DFT results

DFT-LDA predicts that In2GaAlO6 (P-6m2) (at 2 GPa) has a lowest zone-center optical phonon frequency (negative if imaginary) of 89.92 1/cm.
PBE+D3 predicts that hexagonal CdS (cadmium(II) sulfide) (P6<sub>3</sub>mc) (cell parameters taken from CdSe) has a lowest zone-center optical phonon frequency (negative if imaginary) of 45.37 1/cm.